Computed values

CdAl4As4Se (R3m, #160) by r²SCAN shifted to the HSE06 gap -> refractive index at 589 nm (across c) 3.03, refractive index at 589 nm (along c) 3.10
KHo2CuSe4 (Cmcm, #63) by r²SCAN+rVV10 -> electron mass (along a) 0.27 m_e, electron mass (along b) 1.1 m_e, electron mass (along c) 2.8 m_e